Calculated properties

rev-vdW-DF2 predicts that CH3 on Ni-terminated δ-Ni2Si(100) (b < a < c setting) with 2.9 PF3 nm⁻² preadsorbed (1.05 nm² surface supercell) has a q_ads (Bader) of -0.54 e, a ΔWF on adsorption of -0.14 eV and a highest unscaled harmonic adsorbate frequency ω_max of 3033 1/cm.